Within rev-vdW-DF2, Al/Co-terminated CoAl(110) with adsorbed Al(C2H5)3 (remark: some starts fell apart, so it may be short-lived) is found to have a shortest Al–Co bond length between adsorbate and surface of 2.46 angstrom, a shortest Al_ads–Al_surf distance of 2.85 angstrom, a shortest C–Co bond length between adsorbate and surface of 2.11 angstrom, a maximum Al-C bond length within the adsorbate of 2.46 angstrom, an aluminum–hydrogen bond length in the adsorbate of 2.02 angstrom and a length of the C–C bond in the adsorbed state of 1.54 angstrom.